When tetragonal Be2SnSiAs4 (space group I-4) ((110) biaxial strain, ε∥ = +1.6%, ε⊥ = 0) is calculated with HSE06, the calculated smallest direct gap is 1.634 eV, the energy relative to the unstrained cell is 6.067 meV/atom and the mean in-plane stress, positive in tension is 2.873 GPa.